Computed values

[r²SCAN] gallium zinc oxide (amorphous, 2 Ga per 1 Zn), Ga atom (bonded to 4 O; 3.93 Å from the defect) at an O vacancy holding one H (charge +1; as H on metal; the missing O was bonded to 2 Ga and 2 Zn; nearest metals Zn at 1.9 Å, Ga at 1.9 Å, Zn at 2.4 Å, Ga at 2.4 Å and Zn at 3.4 Å) (remark: not checked against measurements; a learned potential made the glass; without the cell's charged background, about 0.2 eV higher per unit of positive charge; with the core hole its sign may differ): Ga 1s XPS binding energy shift (initial-state approximation) referenced to the mean of all Ga sites in the defect-free film = 0.32 eV, initial-state chemical shift of the Ga 1s XPS binding energy from the same atom's defect-free value = 0.04 eV